Simulation summary

KVSe2 in P63/mmc, #194; DFT (PBEsol); bulk modulus: 61 GPa
PuGe in Pnma; DFT (PBEsol); bulk modulus: 70 GPa
Al2TiN3 in Cmmm, on the lattice of Sc2TiN3; DFT (PBEsol); bulk modulus: 116 GPa
CsRbCdFeH6 in P3m1; PET-OMat-S (machine-learned potential); bulk modulus: 21 GPa
CsRb2TcO4 in I-42m, #121; MACE-MPA-0 (machine-learned potential); bulk modulus: 23 GPa
InBi2Se4 in R-3m; rVV10; bulk modulus: 41 GPa
Nb4W2Mo3 in P-3m1, #164; PET-OMat-S (machine-learned potential); bulk modulus: 224 GPa
Cr6AlP in Pm-3, #200; SevenNet-l3i5 (machine-learned potential); bulk modulus: 274 GPa
LiLuPtGe in F-43m, #216; DFT (PBEsol); bulk modulus: 115 GPa
LiAg2NbSe4 in P-42m; PET-OMat-S (machine-learned potential); bulk modulus: 15 GPa
Hg3MgS4 in Amm2, #38; r2SCAN meta-GGA; bulk modulus: 59 GPa
Ca2Pt2Zn in Immm, #71; DFT (PBEsol); bulk modulus: 89 GPa
CoAg2Cu2 in I4/mmm, #139; DFT-LDA; bulk modulus: 172 GPa
V6NiP in P-3, #147; PET-OMat-S (machine-learned potential); bulk modulus: 185 GPa
SrNiMnGe2 in I-4m2, #119; MACE-MPA-0 (machine-learned potential); bulk modulus: 68 GPa
CrPt5 in P4/mmm, #123; r2SCAN meta-GGA; bulk modulus: 242 GPa
SrPdAs2O6 in R3m; MACE-MPA-0 (machine-learned potential); bulk modulus: 55 GPa
ZnCd5S2Te4 in P3m1, #156; PET-OMat-S (machine-learned potential); bulk modulus: 40 GPa
BaAgNaSe2 in Cmme, on the lattice of BaAgCuSe2; DFT (PBEsol); bulk modulus: 64 GPa
Co2NiSn in P4/mmm, #123; DFT (PBEsol) (remark: doubtful: it relaxed to a cell whose proportions differ from the given one's by over 8%); bulk modulus: 196 GPa
Pt5Zn3 in Pbam, #55; PET-OMAD-S (machine-learned potential); bulk modulus: 204 GPa
Cs3Cu2I in P4/mmm, #123; DFT (PBEsol); bulk modulus: 11 GPa
CrRh2Ni9 in P4/mmm, #123; DFT (PBEsol); bulk modulus: 237 GPa
Mn3FeHg2Al2 in Fmmm, #69; MACE-MPA-0 (machine-learned potential); bulk modulus: 110 GPa
BaAl2Ti2O8 in P-3, #147; DFT (PBEsol); bulk modulus: 77 GPa
SnZnTe2 in P3m1, #156; rev-vdW-DF2; bulk modulus: 23 GPa
Y3BiO7 in Cmcm, #63; SevenNet-0 (machine-learned potential); bulk modulus: 142 GPa
Ca4AsSe2Cl in I4/mmm, #139; DFT-LDA; bulk modulus: 53 GPa
Pb3Zn2Te5 in R-3m; PET-MAD-S 1.6 (machine-learned potential); bulk modulus: 45 GPa
In3AlGa2N3Sb3 in P31m, #157; PET-MAD-S 1.6 (machine-learned potential); bulk modulus: 70 GPa
wolframite-type ScNbO4 in P2/c, #13; MACE-MPA-0 (machine-learned potential); bulk modulus: 156 GPa
Zr6AuBi2 in P-62m, #189; SevenNet-0 (machine-learned potential); bulk modulus: 95 GPa